| crystal | space group | system | theory | remark | workfunction [eV] |
|---|---|---|---|---|---|
| hexagonal La$_{3}$IrPd$_{2}$Sn$_{3}$(10$\bar{1}$0) surface | P$\bar{6}$2m | 19.6 Å thick | r2SCAN meta-GGA | - | 2.6 |
| tetragonal TiNiAg(110) surface | I4mm | 13.4 Å thick | r2SCAN meta-GGA | - | 4.5 |
| orthorhombic CaAuIn(100) surface | Pnma | 3.6 Å thick | DFT (PBEsol) | - | 2.9 |
| monoclinic PdAuAg(100) surface | C2 | 9.2 Å thick | BEEF-vdW | - | 5.1 |
| Ti2NbMoC4 | R-3m | (11-20) surface, 7.7 Å film | HSE06 hybrid DFT | - | 3.9 |
| tetragonal Ta$_{5}$Nb$_{4}$Pt(101) surface | P4/mmm | 9.6 Å thick | r2SCAN meta-GGA | - | 3.6 |
| Zr3Au2In | P4/mmm | (110) surface, 8.7 Å film | DFT (PBEsol) | - | 3.9 |
| Mg$_{5}$Zr$_{4}$ | - | (101) thin film, t$_{film}$ ≈ 8 Å, surface ∥ parent {103}_tet, Zn replacing the outermost Mg | r2SCAN meta-GGA | - | 3.8 |
| SrCaRhGa | - | (11-20) film, about 11 Å thick (on the ordered crystal's own axes), with Al for the outermost Ga | r2SCAN meta-GGA | - | 3.1 |
| hexagonal Pt$_{3}$Al$_{2}$(10$\bar{1}$0) surface | P6$_{3}$/mmc | 9.3 Å thick | r2SCAN meta-GGA | - | 4.6 |
| CaIrP | - | (100) thin film, ca. 8 Å thick, in the ordered crystal's own setting, outermost Ca sites occupied by La | MS0 | - | 2.8 |
| trigonal Fe$_{9}$PtPd$_{2}$(0001) surface | P$\bar{3}$m1 | 19.1 Å thick | DFT (PBEsol) | - | 4.9 |
| hexagonal La$_{2}$RhAs$_{2}$(10$\bar{1}$0) surface | P6$_{3}$/mmc | 11.0 Å thick | rev-vdW-DF2 | - | 3.3 |
| tetragonal Hf$_{3}$MoRu$_{2}$(110) surface | P4/mmm | 9.1 Å thick | r2SCAN+SOC | - | 4.4 |
| tetragonal Pt$_{2}$Au(110) surface | I4/mmm | 7.9 Å thick | BEEF-vdW | - | 5.7 |
| rhombohedral BaCaF$_{2}$(10$\bar{1}$0) surface | R$\bar{3}$m | 7.5 Å thick | r2SCAN meta-GGA | - | 2.5 |
| SrAg2GaSn | Imm2 | (010) surface, 9.0 Å film | vdW-DF3-opt2 | - | 3.9 |
| La4In2O | I4/mmm | (100) surface, 4.9 Å film | r2SCAN meta-GGA | - | 2.5 |
| tetragonal Zr$_{2}$NbIn(110) surface | P4/mmm | 5.0 Å thick | HSE06 hybrid DFT | - | 4.2 |
| 1T-Ta$_{2}$CS$_{2}$ | P$\bar{3}$m1 | isolated sheet, 2-layer-thick film | r2SCAN+D3(BJ) | - | 5.5 |
| trigonal Y$_{2}$Cu$_{6}$Al(11$\bar{2}$0) surface | P$\bar{3}$m1 | 10.7 Å thick | BLYP | - | 3.5 |
| monoclinic Ba$_{3}$AuAg$_{3}$(100) surface | C2/m | 11.2 Å thick | DFT (PBEsol) | - | 2.5 |
| hexagonal ScAuGa(11$\bar{2}$0) surface | P6$_{3}$/mmc | 6.6 Å thick | r2SCAN+SOC | - | 4.5 |
| orthorhombic Ti$_{3}$AuAl$_{2}$(010) surface | Cmmm | 11.7 Å thick | HSE06 hybrid DFT | - | 4.1 |
| CaMgAu2 | R-3m | (11-20) surface, 11.6 Å film | r2SCAN+SOC | - | 3.6 |
| Mg2Pd3Sn2 | R3m | (11-20) surface, 4.5 Å film | DFT (PBEsol) | - | 4.1 |
| Hf3Ru2Ni | P4/mmm | (110) surface, 4.5 Å film | r2SCAN meta-GGA | - | 4.0 |
| Cu2GaAsSe4 | I-42m | (100) surface, 14.2 Å film | BEEF-vdW | - | 4.8 |
| monoclinic La$_{3}$In$_{2}$Ga$_{2}$(001) surface | C2/m | 7.8 Å thick | r2SCAN+SOC | - | 3.2 |
| rhombohedral Li$_{2}$OsCl$_{6}$ | R$\bar{3}$ | isolated sheet, layer number N = 1 | r2SCAN meta-GGA | doubtful: the run may have ended in a false, metastable or unconverged electronic or spin state | 6.3 |
| monoclinic Rh$_{5}$Cu(010) surface | C2/m | 5.6 Å thick | HSE06 hybrid DFT | - | 4.9 |
| tetragonal Nb$_{5}$W$_{4}$Mo(110) surface | P4/mmm | 6.8 Å thick | vdW-DF2 | - | 4.8 |